Calculated properties

crystal  symmetry  system  theory  remark  vacuum work function [eV]
ZnSrSi  P6_3/mmc  (11-20)-oriented surface, thickness t = 6.4 Å  DFT (LDA)  -  3.85
AuPt  P6_3/mmc  (10-10)-oriented surface, thickness t = 9.7 Å  DFT-r2SCAN  -  5.46
Y2PTe  P6_3/mmc  (11-20)-oriented surface, thickness t = 10.1 Å  DFT-HSE06  -  3.16
Sn4CuCo  P4/mmm  (101)-oriented surface, thickness t = 10.8 Å  DFT-r2SCAN  doubtful: the cells may be in different spin or electronic states, so their differences needn't come from the stated change  4.41
ZnLaCa  I4mm  (100)-oriented surface, thickness t = 7.2 Å  DFT-HSE06  -  2.87
TaWMo2  Imm2  (010) surface, 6.7 Å film  HISS  -  4.83
Cu2O3  Fdd2  (110) surface, 7.5 Å film  DFT (LDA)  -  5.97
Ga2AuBa  Cmcm  (001)-oriented surface, thickness t = 14.4 Å  DFT-HSE06  -  3.12
RhLaSi  P2_13  (001)-oriented surface, thickness t = 12.7 Å  DFT (LDA)  -  3.56
LiC6  P6/mmm  (10-10) surface, 3.7 Å film  WC  -  6.19
Pt2YMgSi2  P-3m1  (11-20)-oriented surface, thickness t = 8.4 Å  DFT-r2SCAN  -  4.30
BaPdIn  P-62m  (10-10) surface, 13.4 Å film  HISS  -  1.98